DFT results

Y$_{4}$RuPt$_{3}$(1 1 0) surface [P4/mmm, No. 123], thickness t = 7.3 Å by r²SCAN+SOC (remark: doubtful: it includes the strain energy of another functional's geometry) -> surface energy 1.35 J/m²
Pd$_{2}$Ag$_{7}$(0001) surface [P-31m, No. 162], thickness t = 6.9 Å by PET-OMat-S (machine-learned potential) -> surface energy 0.77 J/m²
ordered GaAs$_{0.5}$Sb$_{0.5}$(1 0 0) surface [P2$_{1}$, No. 4], thickness t = 11.4 Å by r²SCAN+SOC (remark: doubtful: it includes the strain energy of another functional's geometry) -> surface energy 0.19 J/m²
HgC$_{4}$N$_{2}$H$_{4}$Br$_{2}$(1 0 0) surface [C2/m, No. 12], thickness t = 17.9 Å by SevenNet-0 (machine-learned potential) -> surface energy 0.09 J/m²